Calculated properties

## SnZr₃O₈ in Cm
PET-OMat-S+D3(BJ) (machine-learned potential) results
volume: 14.8 Å³/atom

## IrMoTi₂ in Fm3̄m
DFT (r2SCAN) results
volume: 15.1 Å³/atom

## Fr2CsScF6 in I4/m
DFT (PBEsol) results
remark: doubtful
directionally averaged hole effective mass (harmonic mean): 3.842 m_0

## In₄PAs₃ in C2/m
hybrid DFT (HSE06) results
compression modulus: 75 GPa

## InCu₂Pt in P4/mmm
DFT (LDA) results
enthalpy of formation: -0.21 eV/atom

## LaHS2 in P21/m, -3% uniaxial strain along [100]
DFT (PBEsol) results
lowest q = 0 optical phonon frequency ν_opt (minus sign if imaginary): -179.4 cm^-1

## AlB2-type hafnium diboride in P6/mmm, -1.5% uniaxial strain along [11-20]
hybrid DFT (HSE06) results
DOS near E_F (about ±0.2 eV): 0.086 states/eV per atom
elastic strain energy: 4.341 meV per atom
longitudinal stress in uniaxial tension (+) or compression (−): -9.481 GPa

## AgNaLa₂Ba₂S₆ in Amm2
AM05 results
m_e*: 0.75 m_0

## Zn₃YCa₂ in P4/mmm
DFT (r2SCAN) results
volume: 23.7 Å³/atom

## La₃CdO in Pm3̄m, -1% uniaxial strain along [110]
OFR2 results
elastic strain energy: 1.065 meV per atom
longitudinal stress in uniaxial tension (+) or compression (−): -0.963 GPa

## VMoS₂Se₂ in P3m1
PBEsol+SOC results
DOS near E_F (about ±0.2 eV): 0.314 states/eV per atom
largest on-site spin moment: 0.721 μB
largest magnitude of the atomic orbital moment μ_L: 0.001 μB

## CdFrICl₂ in P4/mmm
PET-MAD-S 1.6 (machine-learned potential) results
enthalpy of formation: -1.60 eV/atom

## MgPd₂Sc₃ in P4/mmm, on the lattice of Sc3Pd2Zn
DFT (PBEsol) results
room-temperature resistivity: 27.3 μΩ cm

## Sn₃Ge₂C in I4̄m2, -2% uniaxial strain along [001]
DFT (PBEsol) results
remark: without LO-TO splitting
highest-frequency Γ mode without LO–TO splitting: 431 cm^-1

## NiIrTa in P6₃/mmc
LAK results
DOS near E_F (about ±0.2 eV): 0.265 states/eV per atom

## strontium superoxide in C2/c
hybrid DFT (HSE06) results
volume: 12.8 Å³/atom

## Pt₃CoO₆ in Cmmm, at 2 GPa
MS1 results
remark: not the ground state
net spin moment: 0.30 μB/atom

## Al₃InP₂Sb₂ in Amm2
DFT (r2SCAN) results
enthalpy of formation: -0.37 eV/atom

## silver antimonate in C2/m
DFT (PBEsol) results
enthalpy of formation: -1.01 eV/atom

## NaSe in Cmce
DFT (LDA) results
calculated bandgap energy: 0.77 eV

## Fe₄Re in I4/mmm
DFT (r2SCAN) results
volume: 12.2 Å³/atom

## dehydroxylated pyrophyllite (Al₂Si₄O₁₁) in P1̄
evGW0@r²SCAN results
calculated E_g^dir: 7.829 eV

## Rh₉TiHf₂ in P3̄m1
PET-OMAD-S (machine-learned potential) results
polycrystalline shear modulus in the Voigt-Reuss-Hill approximation: 113.8 GPa
polycrystalline Young's modulus (Hill): 291.4 GPa
C11: 399.9 GPa
C12: 144.9 GPa
C13: 119.2 GPa
C33: 424.2 GPa

## TiHf₂S₃Se₃ in R3
r²SCAN+rVV10 results
enthalpy of formation: -1.61 eV/atom